DFT results

compound & space group & case & functional & remark & energy relative to the most stable terrace site [eV] \\
\hline
Co & #225 & atomic carbon adsorbed on the (111) surface, (1×1) (332) vicinal, B step (close-packed, triangular microfacet), w = 11.3 Å, step-site C with 1 + 2 + 2 Co neighbours (foot + terrace + edge), C spacing along the step 7.3 Å & PBEsol & not checked against measurements & -0.42 \\
Cu & #225 & atomic silicon adsorbed on the (111) surface, unreconstructed vicinal (557) surface, close-packed A-type steps (square microfacet), terrace width 12.4 Å, one Si per 7.6 Å of step edge, adsorbed mid-terrace and bonded to 4 terrace Cu & PBEsol & not checked against measurements & 0.04 \\